Simulation summary

When a neutral Bi atom on As's site in clean GaAs(001)-c(4×4)β (1.28 nm² cell) is calculated with r²SCAN+rVV10, the mean Bi–host bond length with Bi in the top atomic layer is 2.78 angstrom, the mean length of the Bi atom's bonds to the host (in the second atomic layer (a fourfold site next to two anions)) is 2.75 Å, the mean length of the Bi atom's bonds to the host (in the second atomic layer (a threefold site next to one anion)) is 2.75 Å, the mean length of the Bi atom's bonds to the host (in the fourth atomic layer) is 2.68 Å, the average Bi–host bond length for Bi in the sixth atomic layer is 2.64 angstrom and the mean length of the Bi atom's bonds to the host (in the eighth atomic layer) is 2.64 Å.